Simulation summary

BaIn4Ga3 (P4/mmm), neutral indium monovacancy, 32-atom simulation cell
functional: DFT-HSE06
density of states within about 0.4 eV of the Fermi level: 0.276 states/eV per atom

Ti3NbRu4 (P4/mmm), neutral titanium monovacancy (site 1 of 2), 32-atom simulation cell
functional: DFT-HSE06
remark: doubtful
density of states within about 0.4 eV of the Fermi level: 0.231 states/eV per atom

Y4Ag (I4/m), Au substituting for Ag, 1 in 5
functional: DFT-HSE06
density of states within about 0.4 eV of the Fermi level: 1.012 states/eV per atom

perovskite Ti3AlC, oxygen substitutional on carbon, 1 in every 8 substituted
functional: DFT-HSE06
density of states within about 0.4 eV of the Fermi level: 0.519 states/eV per atom

MgPtCu4 (F-43m), neutral copper-on-magnesium antisite defect, 24-atom simulation cell
functional: r²SCAN+SOC
density of states within about 0.4 eV of the Fermi level: 0.357 states/eV per atom

ScHfPd6 (P4/mmm), Au substituting for Pd (next to 4 Hf and 8 Pd), 1 in 24
functional: DFT-r2SCAN
remark: doubtful: the average over energy may be far from the value at the Fermi level itself, and can even change the other way
density of states within about 0.4 eV of the Fermi level: 0.190 states/eV per atom

TiWPt2Al4 (Pmm2), lead substitutional on aluminum (site 2 of 4), 1 in every 16 substituted
functional: AM05
density of states within about 0.4 eV of the Fermi level: 0.576 states/eV per atom

TaPd2 (Immm), copper substitutional on palladium, 1 in every 18 substituted
functional: DFT-PBEsol
density of states within about 0.4 eV of the Fermi level: 0.567 states/eV per atom

Cs2NaYbCl6 (Fm-3m), Br substituting for Cl, 1 in 24
functional: DFT-PBEsol
density of states within about 0.4 eV of the Fermi level: 1.893 states/eV per atom

Cr4AgZnSe8 (I-4m2), iodine substitutional on selenium (next to 1 Ag and 3 Cr), 1 in every 16 substituted
functional: DFT-HSE06
density of states within about 0.4 eV of the Fermi level: 0.180 states/eV per atom
spin polarisation near the Fermi level: 47.12 %
net spin moment of the cell: 23.09 μB
largest spin moment on one atom: 3.154 μB

Ba2ScHfO6 (Fm-3m)
functional: DFT-r2SCAN
density of states within about 0.4 eV of the Fermi level: 0.710 states/eV per atom

Ti5NbCN5 (P3m1)
functional: r²SCAN+D3(BJ)
density of states within about 0.4 eV of the Fermi level: 0.362 states/eV per atom

Au7Al5 (C2/m), Tl substituting for Al (12-fold site), 1 in 15
functional: DFT-PBEsol
density of states within about 0.4 eV of the Fermi level: 0.278 states/eV per atom

TiPdTe4 (P-3m1), Co substituting for Pd, 1 in 4
functional: rVV10
density of states within about 0.4 eV of the Fermi level: 0.614 states/eV per atom

ordered TaW0.5Mo0.5P2 (P-6m2), neutral interstitial hydrogen atom, 32-atom simulation cell
functional: r²SCAN+D3(BJ)
density of states within about 0.4 eV of the Fermi level: 0.405 states/eV per atom

Y2PtNi3Si4 (P-4m2), bismuth substitutional on silicon (site 1 of 3), 1 in every 16 substituted
functional: HSE03
density of states within about 0.4 eV of the Fermi level: 0.381 states/eV per atom